harmonic transition-state theory on optB88-vdW//rev-vdW-DF2 gives the reaction HCOOH* → HCO* + OH* on Ru(0001) precovered with 1.3 dmbd per nm² (1.59 nm² cell, dmbd: 2,3-dimethylbutadiene) (remark: the same calculation in rev-vdW-DF2 missed its lab check on clean surfaces' barriers; an adsorbed state may be short-lived) a base-10 logarithm of the per-site reverse rate constant in s⁻¹ at 300 °C and unit coverages of 7.0.

harmonic transition-state theory on RPBE//rev-vdW-DF2 gives N₂H₄(ads) → 2 NH₂(ads) on Rh(111) with 11.9 preadsorbed F atoms per nm² (simulation cell of 1.01 nm² in the surface plane) (remark: the layer rearranges into a higher form than its reference, and a lower one may exist) a base-10 logarithm of the per-site reverse rate constant in s⁻¹ at 300 °C and unit coverages of 3.0.